Calculated properties

Crystal & System & Functional & Remark & Quadrupole coupling C_Q of ⁷¹Ga [MHz] & Field-gradient asymmetry η \\
\hline
a-InGaZnO4 obtained at a quenching rate of 270 K ps⁻¹ & Ga atom (bonded to 4 O; 3.48 Å from the defect) at an O vacancy holding one H (charge -1; as H on metal; the missing O was bonded to 2 In and 2 Zn; nearest metals Zn at 1.8 Å, In at 2.1 Å, Zn at 2.1 Å, In at 2.4 Å and Ga at 3.3 Å) & r²SCAN & such values missed their lab check; a learned potential made the glass; it may ionize in a larger cell; metals trap two of the electrons, and in HSE06 such forms are almost never as stable as charge +1; the sign means little, as η is near 1 & -11.7 & 0.94 \\